Relaxed structures from a DFT study of interstitial Co in SiC (P63mc)

They can include metastable forms and reference structures, such as a clean host or a free molecule. Learned potentials proposed many of the starting structures, and made any amorphous part.

A periodic cell (C48CoSi48, charge +1, net moment 2 μB), relaxed in DD-RSH-CAM:
97
Lattice="0 0 10.0772 9.2335 5.3309 0 0 10.6619 0" pbc="T T T"
C 3.143 5.376 1.845
C 6.069 10.707 1.845
C 9.222 15.908 1.845
C 1.534 2.664 1.889
C 4.598 2.679 1.883
C 6.16 5.334 1.882
C 1.534 7.985 1.883
C 4.614 8.01 1.883
C 7.677 7.994 1.888
C 3.052 10.664 1.882
C 9.223 10.67 1.889
C 7.677 13.316 1.883
Si 3.07 1.776 2.52
Si 4.633 4.448 2.516
Si 1.667 4.525 2.451
Si 9.221 6.948 2.451
Si 3.083 7.132 2.516
Si 6.139 7.107 2.52
Si 1.537 9.748 2.515
Si 4.576 9.779 2.515
Si 7.542 9.855 2.451
Si 9.221 12.444 2.52
Si 6.126 12.463 2.515
Si 7.672 15.079 2.516
Co 9.222 8.887 3.321
C 4.609 4.446 4.408
C 7.684 4.441 4.407
C 1.562 4.464 4.427
C 3.07 7.111 4.407
C 6.133 7.103 4.412
C 9.222 7.07 4.427
C 1.528 9.772 4.407
C 4.603 9.777 4.407
C 7.649 9.794 4.427
C 3.079 12.434 4.412
C 6.142 12.442 4.407
C 9.223 12.454 4.412
Si 4.611 2.672 5.036
Si 3.086 5.343 5.046
Si 6.147 5.327 5.036
Si 1.535 8 5.036
Si 4.602 8.003 5.036
Si 3.066 10.658 5.036
Si 6.127 10.674 5.045
Si 7.679 13.331 5.036
Si 9.223 15.974 5.046
Si 1.571 2.643 5.071
Si 7.643 7.974 5.071
Si 9.223 10.712 5.071
C 1.531 2.666 6.938
C 4.606 2.671 6.921
C 3.075 5.337 6.929
C 6.15 5.331 6.921
C 9.224 5.325 6.928
C 1.533 7.995 6.921
C 4.608 8.002 6.921
C 7.683 7.997 6.938
C 3.064 10.662 6.921
C 6.139 10.667 6.928
C 9.224 10.666 6.938
C 7.681 13.326 6.921
Si 4.618 6.227 7.549
Si 4.598 11.558 7.548
Si 9.225 14.206 7.548
Si 1.53 0.883 7.558
Si 3.075 3.56 7.558
Si 6.147 3.556 7.554
Si 1.536 6.225 7.558
Si 7.686 6.214 7.557
Si 3.069 8.887 7.554
Si 6.141 8.891 7.558
Si 9.225 8.887 7.558
Si 7.679 11.555 7.558
C 6.147 3.557 9.449
C 4.623 6.231 9.438
C 3.069 8.888 9.449
C 4.593 11.562 9.437
C 9.225 14.2 9.438
C 1.527 0.889 9.451
C 3.069 3.561 9.45
C 1.534 6.22 9.45
C 7.69 6.22 9.45
C 6.147 8.892 9.45
C 9.225 8.887 9.452
C 7.682 11.551 9.451
Si 3.088 5.345 10.038
Si 6.125 10.676 10.038
Si 9.224 15.971 10.038
Si 1.528 2.668 10.066
Si 4.605 2.672 10.069
Si 6.151 5.333 10.069
Si 1.532 7.995 10.069
Si 4.609 8.003 10.069
Si 7.686 7.999 10.066
Si 3.063 10.663 10.069
Si 9.224 10.662 10.066
Si 7.682 13.326 10.069

A periodic cell (C48CoSi48, net moment 1 μB), relaxed in DD-RSH-CAM with forces of up to 0.21 eV/Å left:
97
Lattice="0 0 10.0772 9.2335 5.3309 0 0 10.6619 0" pbc="T T T"
Si 4.616 2.667 0.001
Si 3.08 5.339 0.004
Si 6.144 5.331 0.001
Si 1.538 7.995 0.002
Si 4.62 7.993 0.005
Si 7.69 7.999 0.002
Si 6.162 10.662 0.004
Si 9.23 10.669 0.004
Si 7.687 13.32 0.001
Co 1.499 11.523 1.341
C 4.621 2.669 1.89
C 1.53 2.773 1.894
C 3.083 5.339 1.89
C 6.143 5.332 1.889
C 9.131 5.288 1.852
C 1.545 7.977 1.894
C 4.625 7.987 1.892
C 7.676 8.014 1.893
C 3.179 10.603 1.905
C 6.168 10.665 1.891
C 9.231 10.674 1.891
C 7.691 13.319 1.889
Si 4.611 4.447 2.518
Si 7.664 4.428 2.517
Si 1.54 4.479 2.525
Si 3.089 7.103 2.521
Si 6.153 7.102 2.52
Si 4.655 9.755 2.527
Si 7.697 9.787 2.521
Si 6.157 12.434 2.519
Si 9.227 12.441 2.521
Si 9.184 7.163 2.589
Si 1.574 9.71 2.583
Si 3.113 12.453 2.563
C 3.08 1.779 4.431
C 4.611 4.441 4.412
C 7.682 4.435 4.409
C 1.538 4.456 4.417
C 3.08 7.11 4.416
C 6.155 7.104 4.415
C 9.223 7.112 4.447
C 1.538 9.762 4.443
C 4.629 9.766 4.419
C 7.697 9.776 4.416
C 6.152 12.436 4.413
C 9.23 12.441 4.415
Si 1.539 2.677 5.038
Si 4.622 2.669 5.043
Si 0 5.336 5.04
Si 3.078 5.334 5.04
Si 6.151 5.327 5.035
Si 9.221 5.323 5.033
Si 1.539 7.984 5.049
Si 4.62 7.994 5.041
Si 7.682 8.004 5.049
Si 3.088 10.657 5.038
Si 6.159 10.661 5.041
Si 7.689 13.326 5.036
C 1.537 2.671 6.922
C 4.62 2.668 6.924
C 3.078 5.334 6.925
C 6.148 5.33 6.92
C 9.223 5.326 6.915
C 1.539 7.987 6.927
C 4.617 7.995 6.928
C 7.685 8.002 6.927
C 3.081 10.659 6.922
C 6.157 10.662 6.926
C 9.232 10.664 6.927
C 7.689 13.323 6.921
Si 1.534 0.887 7.531
Si 3.083 3.558 7.547
Si 7.683 6.224 7.541
Si 4.622 11.555 7.549
Si 9.231 14.205 7.541
Si 6.158 3.556 7.559
Si 1.539 6.215 7.563
Si 4.615 6.22 7.559
Si 3.077 8.879 7.552
Si 6.151 8.888 7.563
Si 9.227 8.888 7.551
Si 7.694 11.55 7.56
C 1.523 0.887 9.381
C 3.098 3.57 9.438
C 7.663 6.234 9.427
C 3.08 8.87 9.444
C 9.218 8.897 9.443
C 4.636 11.561 9.44
C 9.229 14.183 9.429
C 6.156 3.556 9.454
C 1.54 6.219 9.457
C 4.615 6.222 9.452
C 6.153 8.889 9.456
C 7.694 11.55 9.453
Si 1.546 2.731 10.03
Si 9.152 5.284 10.001
Si 3.132 10.637 10.038

A periodic cell (C48CoSi48, charge +2, net moment 3 μB), relaxed in HSE06:
97
Lattice="0 0 10.0772 9.2335 5.3309 0 0 10.6619 0" pbc="T T T"
Si 3.072 5.322 -0.001
Si 6.147 5.328 -0.001
Si 4.605 7.988 -0.001
Si 6.147 10.659 -0.001
Si 9.222 10.654 -0.001
Si 7.689 13.319 -0.001
C 1.529 2.653 1.901
C 3.073 5.309 1.891
C 6.157 5.335 1.891
C 1.529 7.902 1.858
C 4.592 7.992 1.891
C 7.609 8.033 1.858
C 9.219 10.64 1.891
C 3.064 10.657 1.901
C 6.136 10.667 1.891
C 7.7 13.324 1.891
C 4.683 13.364 1.858
C 9.229 15.989 1.901
Si 9.083 7.181 2.428
Si 1.528 9.605 2.428
Si 3.207 12.512 2.426
Si 1.528 4.445 2.532
Si 4.624 4.462 2.524
Si 3.082 7.072 2.524
Si 6.114 7.102 2.524
Si 4.615 9.761 2.532
Si 7.667 9.792 2.524
Si 6.177 12.433 2.524
Si 9.209 12.403 2.524
Si 7.676 15.092 2.533
Co 1.53 11.543 3.429
C 4.605 4.436 4.414
C 1.529 4.454 4.422
C 3.069 7.103 4.415
C 6.146 7.099 4.415
C 9.214 7.106 4.433
C 1.529 9.756 4.433
C 4.623 9.757 4.421
C 7.687 9.767 4.415
C 3.076 12.437 4.434
C 6.145 12.43 4.414
C 9.222 12.433 4.415
C 7.669 15.088 4.422
Si 3.075 5.331 5.049
Si 6.137 5.326 5.049
Si 4.61 7.981 5.049
Si 6.156 10.657 5.049
Si 9.218 10.661 5.049
Si 7.683 13.311 5.049
Si 1.53 2.736 5.107
Si 1.529 7.963 5.051
Si 7.662 8.002 5.051
Si 3.136 10.616 5.106
Si 4.63 13.333 5.051
Si 9.158 15.947 5.107
C 3.072 5.324 6.931
C 6.146 5.327 6.931
C 1.53 7.989 6.932
C 4.606 7.987 6.931
C 7.685 7.989 6.932
C 6.148 10.658 6.931
C 9.222 10.654 6.931
C 4.608 13.32 6.931
C 7.688 13.318 6.931
C 1.53 2.664 6.957
C 3.074 10.652 6.957
C 9.22 15.983 6.957
Si 3.079 3.555 7.569
Si 1.531 6.203 7.556
Si 4.609 6.213 7.566
Si 7.675 6.216 7.57
Si 3.072 8.866 7.569
Si 6.14 8.883 7.556
Si 9.216 8.886 7.57
Si 1.531 11.543 7.567
Si 4.62 11.547 7.569
Si 7.687 11.544 7.566
Si 6.155 14.213 7.556
Si 9.223 14.197 7.57
C 1.532 6.197 9.446
C 6.134 8.887 9.446
C 6.162 14.218 9.446
C 3.075 3.546 9.461
C 4.609 6.213 9.459
C 7.687 6.218 9.462
C 3.066 8.876 9.462
C 9.221 8.877 9.462
C 1.532 11.544 9.458
C 4.61 11.549 9.461
C 7.687 11.544 9.459
C 9.23 14.207 9.462
Si 1.531 7.964 10.044
Si 7.664 8.003 10.044
Si 4.631 13.333 10.044
Si 1.53 2.657 10.061
Si 3.068 10.656 10.061
Si 9.227 15.987 10.062

A periodic cell (C48CoSi48, charge -1), relaxed in HSE06 with forces of up to 0.18 eV/Å left:
97
Lattice="0 0 10.0772 9.2335 5.3309 0 0 10.6619 0" pbc="T T T"
Si 4.609 2.66 0.012
Si 3.077 5.335 0.015
Si 6.15 5.33 0.014
Si 1.536 8.006 0.012
Si 4.618 7.994 0.015
Si 7.702 7.992 0.011
Si 6.158 10.66 0.016
Si 9.232 10.666 0.015
Si 7.69 13.323 0.015
Co 1.532 0.887 1.285
C 4.626 2.671 1.898
C 1.541 2.777 1.935
C 3.079 5.348 1.902
C 6.136 5.326 1.901
C 9.132 5.273 1.935
C 1.536 7.985 1.897
C 4.629 7.987 1.901
C 7.683 8.001 1.895
C 3.173 10.609 1.935
C 6.169 10.653 1.902
C 9.231 10.678 1.902
C 7.679 13.314 1.902
Si 4.603 4.445 2.527
Si 7.665 4.427 2.534
Si 1.537 4.468 2.534
Si 3.082 7.116 2.526
Si 6.156 7.097 2.526
Si 9.203 7.122 2.548
Si 1.534 9.742 2.549
Si 4.635 9.76 2.534
Si 7.703 9.774 2.526
Si 6.15 12.426 2.527
Si 9.222 12.445 2.526
Si 3.102 1.792 2.551
C 3.079 1.778 4.434
C 4.607 4.441 4.425
C 7.672 4.43 4.428
C 1.538 4.466 4.429
C 3.079 7.115 4.424
C 6.158 7.102 4.424
C 9.229 7.11 4.431
C 1.536 9.77 4.432
C 4.634 9.761 4.429
C 7.701 9.773 4.425
C 6.149 12.43 4.425
C 9.228 12.445 4.425
Si 1.538 2.678 5.032
Si 0.002 5.338 5.05
Si 6.149 5.326 5.05
Si 9.221 5.325 5.03
Si 3.087 10.655 5.032
Si 6.16 10.654 5.05
Si 7.685 13.325 5.049
Si 4.614 2.664 5.051
Si 3.076 5.34 5.05
Si 1.537 7.999 5.051
Si 4.623 7.994 5.05
Si 7.696 7.995 5.051
C 1.538 2.675 6.916
C 4.617 2.665 6.936
C 3.078 5.334 6.938
C 6.15 5.33 6.938
C 9.223 5.326 6.913
C 1.536 7.994 6.936
C 4.617 7.993 6.938
C 7.691 7.998 6.935
C 3.083 10.657 6.916
C 6.157 10.66 6.938
C 9.231 10.666 6.938
C 7.69 13.323 6.937
Si 1.537 0.889 7.535
Si 0.001 3.554 7.562
Si 3.077 3.554 7.564
Si 6.155 3.554 7.572
Si 1.539 6.22 7.572
Si 4.617 6.22 7.574
Si 7.694 6.219 7.562
Si 3.076 8.885 7.563
Si 6.155 8.884 7.572
Si 4.615 11.548 7.564
Si 7.694 11.549 7.574
Si 9.231 14.217 7.562
C 1.54 0.89 9.347
C 3.086 3.565 9.456
C 6.155 3.553 9.465
C 1.539 6.222 9.465
C 4.616 6.22 9.465
C 7.681 6.222 9.453
C 3.082 8.873 9.454
C 6.157 8.884 9.465
C 9.226 8.896 9.454
C 7.694 11.55 9.465
C 4.629 11.551 9.456
C 9.227 14.205 9.453
Si 1.538 2.695 10.065
Si 9.206 5.316 10.064
Si 3.101 10.647 10.065

A periodic cell (C48CoSi48, charge +2, net moment 1 μB), relaxed in DD-RSH-CAM with forces of up to 0.22 eV/Å left:
97
Lattice="0 0 10.0772 9.2335 5.3309 0 0 10.6619 0" pbc="T T T"
Si 1.53 2.644 0.002
Si 3.068 5.319 0
Si 3.058 10.662 0.001
Si 6.142 10.657 0
C 1.526 7.882 1.85
C 1.528 2.614 1.938
C 3.066 5.298 1.894
C 6.154 5.339 1.89
C 9.213 5.319 1.893
C 4.581 7.996 1.891
C 7.589 8.04 1.85
C 9.217 10.628 1.891
C 3.032 10.675 1.936
C 6.124 10.666 1.893
C 7.703 13.32 1.89
C 4.705 13.376 1.852
Si 9.037 7.175 2.441
Si 1.501 9.57 2.441
Si 1.524 4.431 2.547
Si 4.626 4.468 2.527
Si 3.078 7.065 2.524
Si 6.102 7.105 2.524
Si 4.601 9.764 2.546
Si 7.66 9.793 2.524
Si 6.185 12.432 2.527
Si 9.206 12.393 2.525
Si 3.257 12.54 2.473
Si 7.671 15.089 2.532
Co 1.54 0.888 3.279
C 0.007 1.758 4.405
C 1.532 4.449 4.429
C 4.611 4.441 4.417
C 3.071 7.107 4.415
C 6.152 7.103 4.415
C 1.528 9.787 4.402
C 4.621 9.762 4.429
C 7.692 9.766 4.415
C 6.154 12.432 4.417
C 9.229 12.437 4.415
C 3.101 12.45 4.431
C 7.673 15.091 4.422
Si 1.534 7.976 5.047
Si 7.675 8.001 5.045
Si 1.547 2.716 5.096
Si 3.077 5.331 5.053
Si 6.143 5.33 5.05
Si 4.612 7.986 5.052
Si 3.126 10.64 5.095
Si 6.157 10.659 5.052
Si 9.224 10.66 5.053
Si 4.639 13.338 5.062
Si 7.689 13.315 5.051
Si 9.173 15.956 5.097
C 3.073 5.324 6.933
C 6.146 5.328 6.931
C 1.533 7.996 6.927
C 4.607 7.989 6.933
C 7.693 7.988 6.926
C 6.149 10.658 6.933
C 9.224 10.655 6.933
C 4.614 13.324 6.94
C 7.689 13.318 6.932
C 1.533 2.659 6.954
C 3.071 10.657 6.953
C 9.222 15.984 6.953
Si 3.078 3.552 7.572
Si 1.532 6.206 7.554
Si 4.609 6.214 7.567
Si 7.677 6.216 7.566
Si 3.073 8.874 7.569
Si 6.143 8.883 7.553
Si 9.224 8.883 7.569
Si 1.53 11.543 7.572
Si 4.617 11.548 7.571
Si 7.688 11.543 7.567
Si 6.158 14.215 7.56
Si 9.223 14.2 7.566
C 1.53 6.196 9.444
C 6.132 8.886 9.444
C 6.164 14.219 9.448
C 3.07 3.54 9.47
C 4.605 6.212 9.461
C 7.684 6.218 9.457
C 3.063 8.883 9.467
C 9.226 8.871 9.468
C 1.525 11.54 9.465
C 4.603 11.547 9.469
C 7.684 11.541 9.461
C 9.228 14.205 9.458
Si 1.528 7.962 10.039
Si 7.661 8.001 10.039
Si 4.631 13.334 10.043
Si 6.145 5.329 10.075
Si 4.601 7.989 10.075
Si 9.221 10.649 10.075
Si 7.689 13.317 10.075
Si 9.216 15.982 10.063

A periodic cell (C48CoSi48, charge +2, net moment 3 μB), relaxed in DD-RSH-CAM:
97
Lattice="0 0 10.0772 9.2335 5.3309 0 0 10.6619 0" pbc="T T T"
Si 3.072 5.323 -0.001
Si 6.147 5.327 0
Si 6.146 10.658 -0.001
Si 7.689 13.319 -0.001
C 1.529 2.654 1.899
C 3.075 5.307 1.892
C 6.157 5.336 1.892
C 1.53 7.893 1.853
C 4.591 7.992 1.891
C 7.602 8.038 1.853
C 9.219 10.639 1.891
C 3.064 10.657 1.898
C 6.135 10.668 1.891
C 7.701 13.323 1.892
C 4.69 13.368 1.853
C 9.228 15.988 1.901
Si 9.07 7.188 2.425
Si 1.528 9.59 2.425
Si 3.219 12.519 2.421
Si 1.529 4.442 2.531
Si 4.625 4.462 2.525
Si 3.082 7.07 2.524
Si 6.112 7.103 2.525
Si 4.612 9.762 2.531
Si 7.664 9.794 2.524
Si 6.177 12.434 2.525
Si 9.208 12.401 2.525
Si 7.676 15.091 2.535
Co 1.529 11.543 3.417
C 4.604 4.435 4.415
C 1.529 4.457 4.422
C 3.071 7.102 4.415
C 6.149 7.098 4.415
C 9.211 7.109 4.429
C 1.529 9.751 4.428
C 4.625 9.755 4.422
C 7.687 9.768 4.415
C 3.08 12.439 4.429
C 6.144 12.429 4.415
C 9.223 12.435 4.415
C 7.666 15.086 4.425
Si 6.136 5.326 5.05
Si 4.613 7.979 5.049
Si 9.218 10.664 5.049
Si 7.682 13.31 5.05
Si 1.529 2.741 5.112
Si 3.075 5.331 5.051
Si 1.532 7.966 5.052
Si 7.666 8.003 5.052
Si 3.139 10.613 5.111
Si 6.156 10.657 5.05
Si 4.63 13.333 5.054
Si 9.154 15.945 5.112
C 3.073 5.323 6.932
C 6.147 5.327 6.931
C 1.531 7.989 6.932
C 4.607 7.986 6.93
C 7.686 7.99 6.932
C 6.147 10.659 6.932
C 9.221 10.656 6.931
C 4.608 13.32 6.934
C 7.689 13.319 6.931
C 1.529 2.664 6.959
C 3.073 10.651 6.959
C 9.22 15.983 6.96
Si 3.078 3.555 7.572
Si 1.532 6.204 7.554
Si 4.61 6.212 7.566
Si 7.676 6.217 7.572
Si 3.074 8.865 7.571
Si 6.14 8.883 7.554
Si 9.216 8.888 7.571
Si 1.531 11.544 7.57
Si 4.619 11.547 7.572
Si 7.686 11.545 7.566
Si 6.156 14.214 7.556
Si 9.224 14.197 7.572
C 1.531 6.196 9.443
C 6.133 8.887 9.443
C 6.163 14.218 9.445
C 3.075 3.546 9.464
C 4.609 6.213 9.46
C 7.685 6.218 9.463
C 3.067 8.873 9.462
C 9.22 8.878 9.462
C 1.531 11.544 9.46
C 4.61 11.549 9.463
C 7.687 11.544 9.46
C 9.229 14.205 9.463
Si 1.53 7.962 10.041
Si 7.662 8.003 10.042
Si 4.632 13.334 10.04
Si 1.528 2.658 10.062
Si 4.605 7.988 10.076
Si 3.067 10.654 10.062
Si 9.222 10.654 10.076
Si 9.226 15.987 10.062

A periodic cell (C48CoSi48, charge -1), relaxed in DD-RSH-CAM with forces of up to 0.12 eV/Å left:
97
Lattice="0 0 10.0772 9.2335 5.3309 0 0 10.6619 0" pbc="T T T"
Si -0.001 5.335 0.013
Si 3.078 5.335 0.013
Si 6.151 5.33 0.011
Si 1.536 8.004 0.013
Si 4.617 7.995 0.012
Si 7.701 7.994 0.011
Si 6.159 10.66 0.014
Si 4.611 13.322 0.012
Si 7.691 13.322 0.013
Co 1.53 0.886 1.289
C 4.628 2.672 1.897
C 1.541 2.77 1.936
C 3.079 5.342 1.9
C 6.14 5.33 1.898
C 9.138 5.277 1.937
C 1.536 7.982 1.897
C 4.625 7.988 1.898
C 7.681 8.004 1.894
C 3.167 10.611 1.937
C 6.164 10.656 1.9
C 9.231 10.674 1.9
C 7.685 13.318 1.9
Si 4.608 4.446 2.524
Si 7.667 4.429 2.534
Si 1.536 4.465 2.534
Si 3.082 7.111 2.524
Si 6.153 7.1 2.525
Si 4.633 9.76 2.533
Si 7.699 9.777 2.524
Si 6.155 12.429 2.524
Si 9.222 12.441 2.526
Si 3.104 1.793 2.55
Si 9.199 7.124 2.551
Si 1.533 9.738 2.551
C 3.079 1.778 4.434
C 4.609 4.442 4.422
C 7.677 4.433 4.429
C 1.54 4.459 4.429
C 3.078 7.114 4.423
C 6.157 7.103 4.423
C 9.227 7.111 4.434
C 1.534 9.767 4.435
C 4.625 9.764 4.428
C 7.699 9.774 4.423
C 6.149 12.43 4.423
C 9.227 12.443 4.425
Si 1.537 2.673 5.038
Si 4.615 2.665 5.05
Si 0.003 5.335 5.047
Si 3.076 5.338 5.048
Si 6.15 5.327 5.047
Si 9.223 5.328 5.038
Si 4.622 7.995 5.048
Si 3.08 10.657 5.038
Si 6.157 10.654 5.047
Si 7.685 13.326 5.046
Si 1.537 7.995 5.052
Si 7.693 7.997 5.051
C 1.54 2.676 6.922
C 0 5.336 6.935
C 3.078 5.336 6.935
C 6.151 5.328 6.935
C 9.223 5.326 6.922
C 1.535 7.995 6.937
C 4.617 7.994 6.936
C 7.693 7.998 6.936
C 3.082 10.657 6.923
C 6.157 10.658 6.935
C 4.617 13.325 6.934
C 7.688 13.321 6.934
Si 1.536 0.89 7.541
Si 0 3.556 7.564
Si 3.08 3.557 7.564
Si 6.154 3.553 7.571
Si 1.54 6.221 7.573
Si 4.618 6.22 7.571
Si 7.691 6.22 7.563
Si 3.077 8.883 7.564
Si 6.156 8.883 7.572
Si 4.617 11.548 7.564
Si 7.694 11.548 7.571
Si 9.228 14.214 7.564
C 1.54 0.89 9.357
C 3.089 3.564 9.455
C 6.156 3.553 9.464
C 1.54 6.222 9.466
C 4.617 6.221 9.463
C 7.682 6.224 9.454
C 3.079 8.874 9.456
C 6.156 8.885 9.465
C 9.227 8.895 9.455
C 7.696 11.549 9.463
C 4.63 11.552 9.455
C 9.228 14.205 9.455
Si 1.541 2.697 10.067
Si 9.204 5.315 10.067
Si 3.103 10.648 10.068

A periodic cell (C48CoSi48, charge +1, net moment 2 μB), relaxed in DD-RSH-CAM:
97
Lattice="0 0 10.0772 9.2335 5.3309 0 0 10.6619 0" pbc="T T T"
C 4.681 2.711 1.845
C 1.528 7.911 1.845
C 7.608 8.041 1.845
C 1.528 2.674 1.889
C 3.073 5.319 1.883
C 6.153 5.345 1.883
C 9.216 5.329 1.888
C 4.591 7.999 1.882
C 3.073 10.66 1.889
C 6.137 10.676 1.883
C 9.216 10.65 1.883
C 7.699 13.33 1.882
Si 3.206 1.859 2.451
Si 1.527 4.448 2.52
Si 7.678 4.441 2.52
Si 4.622 4.466 2.516
Si 3.076 7.082 2.515
Si 6.115 7.113 2.515
Si 9.081 7.19 2.451
Si 1.526 9.613 2.451
Si 4.609 9.772 2.52
Si 7.665 9.797 2.515
Si 6.172 12.444 2.516
Si 9.21 12.413 2.516
Co 1.527 0.89 3.321
C 3.101 1.799 4.427
C 4.609 4.446 4.407
C 7.671 4.437 4.412
C 1.528 4.458 4.412
C 3.067 7.106 4.407
C 6.142 7.112 4.407
C 9.188 7.129 4.427
C 1.528 9.735 4.427
C 4.618 9.768 4.412
C 7.681 9.777 4.407
C 6.147 12.442 4.408
C 9.223 12.437 4.407
Si 4.625 2.678 5.046
Si 3.074 5.334 5.036
Si 6.141 5.337 5.036
Si 1.529 7.977 5.046
Si 4.605 7.992 5.036
Si 7.666 8.009 5.045
Si 6.15 10.668 5.036
Si 9.217 10.665 5.036
Si 7.686 13.323 5.036
Si 1.529 2.715 5.071
Si 9.181 5.308 5.071
Si 3.109 10.64 5.071
C 1.529 2.67 6.938
C 4.614 2.671 6.929
C 3.072 5.33 6.921
C 6.147 5.337 6.921
C 9.222 5.331 6.938
C 1.529 7.99 6.928
C 4.603 7.997 6.921
C 7.678 8.002 6.928
C 3.07 10.662 6.938
C 6.145 10.668 6.921
C 9.22 10.661 6.921
C 7.689 13.328 6.921
Si 6.157 3.562 7.549
Si 1.53 6.21 7.548
Si 6.137 8.893 7.548
Si 1.53 0.89 7.558
Si 3.075 3.559 7.558
Si 4.608 6.221 7.554
Si 7.68 6.225 7.558
Si 3.068 8.88 7.558
Si 9.218 8.89 7.558
Si 4.614 11.556 7.558
Si 7.686 11.552 7.554
Si 9.225 14.21 7.557
C 6.162 3.565 9.438
C 1.53 6.204 9.438
C 4.608 6.222 9.449
C 6.132 8.897 9.437
C 7.686 11.553 9.449
C 1.53 0.891 9.452
C 3.073 3.555 9.45
C 7.686 6.226 9.45
C 3.066 8.885 9.451
C 9.221 8.886 9.451
C 4.608 11.557 9.45
C 9.229 14.216 9.45
Si 4.627 2.679 10.038
Si 1.529 7.975 10.038
Si 7.664 8.01 10.038
Si 1.529 2.666 10.066
Si 3.071 5.329 10.069
Si 6.148 5.337 10.069
Si 9.225 5.334 10.066
Si 4.602 7.998 10.069
Si 3.067 10.665 10.066
Si 6.144 10.669 10.069
Si 9.221 10.66 10.069
Si 7.689 13.329 10.069
